{"compound": "BaHgO₂", "space_group": "R-3m", "method": "PBEsol, with the gap widened to HSE06's", "optical dielectric constant ε∞ with the gap opened to match HSE06": 3.2, "static permittivity εs (HSE06-corrected band gap)": 8.3}
{"compound": "Zn₄O₃Se", "space_group": "I-42m", "method": "PBEsol, with the gap widened to HSE06's", "optical dielectric constant ε∞ with the gap opened to match HSE06": 5.2, "static permittivity εs (HSE06-corrected band gap)": 11.0}
{"compound": "orthorhombic InS", "method": "PBEsol, with the gap widened to HSE06's", "optical dielectric constant ε∞ with the gap opened to match HSE06": 8.5, "static permittivity εs (HSE06-corrected band gap)": 16.0}
{"compound": "MgCd3Se4", "space_group": "I-42m", "system": "carriers: holes", "method": "PBEsol, with the gap widened to HSE06's", "optical dielectric constant ε∞ with the gap opened to match HSE06": 5.7, "static permittivity εs (HSE06-corrected band gap)": 9.0}
{"compound": "K₂NaAs", "space_group": "P6₃/mmc", "method": "PBEsol, with the gap widened to HSE06's", "optical dielectric constant ε∞ with the gap opened to match HSE06": 7.1, "static permittivity εs (HSE06-corrected band gap)": 12.1}
{"compound": "ZrGe₂O₆", "space_group": "P-31m", "system": "carriers: electrons", "method": "PBEsol, with the gap widened to HSE06's", "optical dielectric constant ε∞ with the gap opened to match HSE06": 4.1, "static permittivity εs (HSE06-corrected band gap)": 23.0}
{"compound": "AgHg2AlS4", "space_group": "I-42m", "method": "PBEsol, with the gap widened to HSE06's", "optical dielectric constant ε∞ with the gap opened to match HSE06": 6.5, "static permittivity εs (HSE06-corrected band gap)": 14.3}
{"compound": "1T-SnSe2", "space_group": "P-3m1", "method": "PBEsol, with the gap widened to HSE06's", "optical dielectric constant ε∞ with the gap opened to match HSE06": 9.7, "static permittivity εs (HSE06-corrected band gap)": 17.7}